First-principles data

At the r²SCAN level, the Co-Pt-Cu compound Co5Pt6Cu (space group Cmmm) shows an average Bader volume per Co atom of 10.0 Å3, an average Bader volume per Pt atom of 16.8 Å3 and an average Bader volume per Cu atom of 10.2 Å3. At the r²SCAN level, alpha-WB (space group I41/amd) (remark: metallic, and in good metals electrons carry most of the heat) shows an electronic thermal conductivity κ_e at 300 K estimated using the Wiedemann-Franz law of 49 W/m·K, a bulk-to-shear modulus ratio of 1.64, a P-wave velocity V_P of 6.48 km/s, a transverse sound velocity of 3.76 km/s, a Debye-averaged speed of sound of 4.17 km/s, a θ_D of 570 K and a minimum lattice contribution to the thermal conductivity of 1.6 W/m·K. Experiment gives it a Debye temperature of 391 K (calorimetric, low-temperature specific heat).